Computed values

Sr2Zn2SiN4 (P-1) by r²SCAN => volume per atom 16.1 Å³ per atom
Ag3 Sb2 Sc1 (P4mm) by r²SCAN+rVV10 => volume per atom 21.7 Å³ per atom
Be4 Te5 Zn1 (I4̄m2) by r²SCAN+rVV10 => volume per atom 23.5 Å³ per atom
Mo3O4 (I41/amd) by r²SCAN+U => volume per atom 12.8 Å³ per atom